Simulation summary

Q: What does r²SCAN (on a learned potential's structures, which DFT didn't relax again where its forces were small, with any size correction from that potential's own relaxations) give for chalcopyrite NaPN2 (I-42d) (ion: Na, by: vacancy, directions: 3)?
A: The E_m (Na vacancy, 3D) is 0.39 eV.

Q: What does r²SCAN (on a learned potential's structures, which DFT didn't relax again where its forces were small, with any size correction from that potential's own relaxations) give for sodium hexafluorostannate(IV) (P-31m) (ion: Na, by: vacancy, directions: 3)?
A: The E_m (Na vacancy, 3D) is 0.37 eV.

Task: estimate the r²SCAN (on a learned potential's structures, which DFT didn't relax again where its forces were small, with any size correction from that potential's own relaxations) result for VNa3OS3 (Cmc21).
Answer: E_m (Na vacancy, 3D) 0.78 eV

Task: estimate the r²SCAN (on a learned potential's structures, which DFT didn't relax again where its forces were small, with any size correction from that potential's own relaxations) result for the sodium vanadium nitride NaVN2 (I-42d) (ion: Na, by: vacancy, directions: 3).
Answer: E_m (Na vacancy, 3D) 0.12 eV